BaAg3Ge (space group I4mm) / r2SCAN / width of hyperbolic range: 0.00 eV / mean interband ε2 from 800 to 2500 nm: 25
C7H13N3O3 (space group P2_1) / r2SCAN+rVV10 / mean electron effective mass: 2.80 m_e
AlH2Cl3 (space group Cmcm) / r2SCAN+rVV10 shifted to the HSE06 gap / onset of direct absorption at 1 per μm: 6.28 eV / calculated onset above band gap: 0.55 eV / onset of direct absorption at 10 per μm: 7.86 eV / direct absorption at 589 nm: 0.00 per μm / efficiency of an ideal solar cell 0.5 μm thick by direct absorption: 0.0 %
UCrGa2 (space group P2_1/m) / r2SCAN / calculated band gap: 0.00 eV
AgSnSi2Te6 (space group C2/c) / r2SCAN+rVV10 / nearest neighbours (Si–Te): 2.51 Å / nearest neighbours (Ag–Te): 2.74 Å / nearest neighbours (Sn–Te): 3.06 Å
Sr2SnSb2 (space group P4/mbm) / r2SCAN+rVV10 / width of hyperbolic range: 0.00 eV / mean interband ε2 from 800 to 2500 nm: 17
Na2NpCl6 (space group P4_2/mnm) / r2SCAN+rVV10 / hole mass (in the ab plane): 22 m_e / hole mass (along c): 13 m_e
LaPdO3 (space group R-3c) / r2SCAN / electrons per atom (filled shells, O 2p): 4.8 / band centre from the Fermi level (filled shells, O 2p): -3.95 eV
VCrAlC (space group P6_3mc) / r2SCAN / states at the Fermi level: 0.50 per eV per atom
EuMoON2 (space group P1) / r2SCAN / mean Bader charge (Eu): 1.75 e / mean Bader charge (Mo): 2.33 e / mean Bader charge (O): -1.30 e / mean Bader charge (N): -1.39 e
Rh5Si2B (space group Pbam) / r2SCAN / interband ε2 (3 eV): 12 / interband ε2 (5 eV): 7.4
YRhO3 (space group Pnma) / r2SCAN / calculated band gap: 1.20 eV